Simulation summary

At the PBE level, monoclinic Bi1 S1 Sb1 Te2 (No. 12) shows a shortest distance between two atoms of 2.718 Å.